At the hybrid DFT (HSE06) level, CsLiMgO2 (space group C2/m) shows a calculated band gap of 5.0 eV.

According to r²SCAN+SOC, rhombohedral Ta₂PtAl₃ (space group #166) has a density of states within about 0.2 eV of the Fermi level of 0.427 states/eV per atom.

At the WC level, trigonal Pd₃InCu₂ (space group #164) shows a density of states within about 0.2 eV of the Fermi level of 0.535 states/eV per atom.

According to PET-MAD-S 1.6 (machine-learned potential), monoclinic ordered In₂Se₂.₅S₀.₅ (space group #6) has a shear modulus (Hill average) of 12.65 GPa, a Young's modulus (Hill average) of 33.40 GPa, a Poisson's ratio (Hill average) of 0.320, a longitudinal speed of sound in a polycrystal of 2.959 km/s, a transverse speed of sound in a polycrystal of 1.524 km/s and an elastic Debye temperature of 169.3 K.

At the hybrid DFT (HSE06) level, monoclinic GaGe₃C₃N (space group #6) shows a calculated band gap of 2.9 eV.

According to DFT (LDA), B2 VRu has a density of states within about 0.2 eV of the Fermi level of 1.554 states/eV per atom and a mean Fermi velocity of 3.135 10⁵ m/s.

At the DFT (r2SCAN) level, tetragonal Pt₂Cu₅Ni (space group #139) ((100) in-plane biaxial strain of +2%) shows a lattice constant c of 7.513 Å, a density of 12.57 g/cm³, a mean distance to the nearest neighbour of 2.549 Å, a shortest distance from Cu to its first shell of neighbours of 2.549 Å, a longest distance from Cu to its first shell of neighbours of 2.643 Å and a strain normal to the (100) plane of -1.657 %.

According to DFT (r2SCAN), CaPtH4 (space group Immm) has a volume of 11 Å³/atom.